Calculated properties

ordered Cu2MgSi0.5Ge0.5Se2S2 (Amm2) / HSE06 / mass per unit volume 4.235 g/cm3 / mean NN distance 2.292 angstrom / cell length a 7.845 angstrom / b lattice parameter 7.896 angstrom / length of lattice vector c 10.73 angstrom / average distance from S to its 4 nearest neighbors 2.330 angstrom
strontium calcium vanadium oxide (Sr2CaV2O7) (Amm2) / r²SCAN / mass per unit volume 4.958 g/cm3 / mean NN distance 2.062 angstrom / cell length a 5.358 angstrom / b lattice parameter 5.358 angstrom / length of lattice vector c 20.03 angstrom / average distance from Sr to its 9 nearest neighbors 2.645 angstrom
Co4AlSi3Ge4 (I-42m) / r²SCAN / mass per unit volume 6.440 g/cm3 / mean NN distance 2.341 angstrom / cell length a 5.459 angstrom / length of lattice vector c 11.03 angstrom / average distance from Si to its 4 nearest neighbors 2.328 angstrom / average distance from Al to its 4 nearest neighbors 2.409 angstrom
TeSeO4 (Ima2) / r²SCAN / mass per unit volume 4.791 g/cm3 / mean NN distance 1.776 angstrom / cell length a 6.745 angstrom / b lattice parameter 12.55 angstrom / length of lattice vector c 4.430 angstrom / average distance from Se to its 3 nearest neighbors 1.719 angstrom [observed: TeSeO4 (Cc): density = 4.927 g/cm³ (X-ray diffraction)]
Cd3Zn3S2Te2Se2 (Pm) / r²SCAN / mass per unit volume 5.294 g/cm3 / mean NN distance 2.488 angstrom / cell length a 7.265 angstrom / b lattice parameter 4.201 angstrom / length of lattice vector c 10.39 angstrom / lattice angle β of the conventional cell 90.03 deg
ordered Sc6IrTe1.5Se0.5 (P-6) / r²SCAN / mass per unit volume 5.883 g/cm3 / mean NN distance 2.848 angstrom / cell length a 7.693 angstrom / length of lattice vector c 7.631 angstrom / average distance from Te to its 9 nearest neighbors 3.038 angstrom / average distance from Se to its 9 nearest neighbors 2.978 angstrom
ScIn5Sb2Te4 (P1) / r²SCAN / mass per unit volume 6.433 g/cm3 / mean NN distance 2.997 angstrom / cell length a 7.565 angstrom / b lattice parameter 7.571 angstrom / length of lattice vector c 7.587 angstrom / average distance from Sc to its 6 nearest neighbors 2.993 angstrom
Sr3Ca3SnSi2 (P-62c) / r²SCAN / mass per unit volume 3.216 g/cm3 / mean NN distance 3.212 angstrom / cell length a 8.230 angstrom / length of lattice vector c 9.824 angstrom / average distance from Sn to its 9 nearest neighbors 3.399 angstrom / average distance from Si to its 9 nearest neighbors 3.312 angstrom
intermetallic NiPtPd4Tl2 (Cmmm) / r²SCAN / mass per unit volume 13.87 g/cm3 / mean NN distance 2.772 angstrom / average distance from Pt to its 12 nearest neighbors 2.867 angstrom / average distance from Ni to its 12 nearest neighbors 2.827 angstrom
intermetallic Ba8Cu3Au3Zn2 (Fmm2) / GGA-PBEsol / mass per unit volume 6.454 g/cm3 / mean NN distance 2.976 angstrom / cell length a 9.167 angstrom / b lattice parameter 9.219 angstrom / length of lattice vector c 24.49 angstrom / average distance from Au to its 2 nearest neighbors 2.714 angstrom
yttrium bismuth molybdenum nitride (YBi3Mo4N12) (C2) / r²SCAN / mass per unit volume 6.657 g/cm3 / mean NN distance 1.923 angstrom / cell length a 10.88 angstrom / b lattice parameter 9.861 angstrom / length of lattice vector c 6.186 angstrom / lattice angle β of the conventional cell 107.7 deg
Cs2IBr3F2 (I4mm) / HSE06 / mass per unit volume 3.824 g/cm3 / mean NN distance 2.514 angstrom / cell length a 6.153 angstrom / length of lattice vector c 15.38 angstrom / average distance from I to its 2 nearest neighbors 2.417 angstrom / average distance from Br to its 2 nearest neighbors 2.581 angstrom